| Crystal | Space group | Method | Result |
|---|---|---|---|
| K₂BaVAs₂ | No. 12 | DFT (r2SCAN) | crystal density 3.57 g/cc; cohesive energy of the solid 3.01 eV per atom; density of states at the Fermi level 0.22 per eV per atom |
| Ni₃Zn₂Al | No. 164 | DFT-PBE | crystal density 7.64 g/cc; energy above the convex hull of competing phases 8 meV atom⁻¹; cohesive energy of the solid 3.70 eV per atom; density of states at the Fermi level 0.57 per eV per atom |
| ZrGa₂ | No. 65 | DFT-PBE | crystal density 7.07 g/cc; energy above the convex hull of competing phases -8 meV atom⁻¹; cohesive energy of the solid 4.38 eV per atom; density of states at the Fermi level 0.34 per eV per atom |
| Gd₂FeAl₃ | No. 166 | DFT (r2SCAN) | crystal density 6.32 g/cc; energy above the convex hull of competing phases 35 meV atom⁻¹; cohesive energy of the solid 4.32 eV per atom; density of states at the Fermi level 0.75 per eV per atom |
| TaCoAs | No. 62 | DFT-PBE | crystal density 12.43 g/cc; energy above the convex hull of competing phases -10 meV atom⁻¹; cohesive energy of the solid 5.78 eV per atom; density of states at the Fermi level 0.73 per eV per atom |
| LiSmSe₂ | No. 227 | DFT-PBE | crystal density 5.34 g/cc; energy above the convex hull of competing phases -16 meV atom⁻¹ |
| Hf₂Ti₃Ni₂Os₃ | No. 51 | DFT (r2SCAN) | crystal density 12.99 g/cc; energy above the convex hull of competing phases 21 meV atom⁻¹; cohesive energy of the solid 6.71 eV per atom; density of states at the Fermi level 0.33 per eV per atom |
| CuBe2GaTe4 | I-42m | r²SCAN+rVV10 | crystal density 5.58 g/cc; energy above the convex hull of competing phases 18 meV atom⁻¹; cohesive energy of the solid 3.49 eV per atom |
| SiHCl3 | Pnma | r²SCAN+rVV10 | crystal density 1.89 g/cc; energy above the convex hull of competing phases -11 meV atom⁻¹; cohesive energy of the solid 3.36 eV per atom |
| Hg₂WMoF₆ | No. 225 | DFT-PBE | crystal density 8.53 g/cc; energy above the convex hull of competing phases 525 meV atom⁻¹; cohesive energy of the solid 3.58 eV per atom |
| CsAlTiO₄ | No. 216 | DFT (r2SCAN) | crystal density 3.27 g/cc; energy above the convex hull of competing phases 6 meV atom⁻¹; cohesive energy of the solid 5.97 eV per atom |
| Li9Sm3Zn4 | P4/mmm | DFT-PBEsol | crystal density 3.92 g/cc; density of states at the Fermi level 0.66 per eV per atom |
| Ta3Co2Si3 | Cmcm | DFT (r2SCAN) | crystal density 11.39 g/cc; energy above the convex hull of competing phases 25 meV atom⁻¹; cohesive energy of the solid 6.54 eV per atom; density of states at the Fermi level 0.58 per eV per atom |
| LuThPt | No. 69 | DFT (r2SCAN) | crystal density 13.07 g/cc; energy above the convex hull of competing phases 133 meV atom⁻¹; cohesive energy of the solid 6.15 eV per atom; density of states at the Fermi level 0.77 per eV per atom |
| Ho₄OsAg₃ | No. 229 | DFT (r2SCAN) | crystal density 11.17 g/cc; energy above the convex hull of competing phases 58 meV atom⁻¹; density of states at the Fermi level 0.72 per eV per atom |
| Ra₄S₃ | No. 221 | r²SCAN+rVV10 | crystal density 5.86 g/cc; cohesive energy of the solid 4.19 eV per atom; density of states at the Fermi level 0.303 per eV per atom |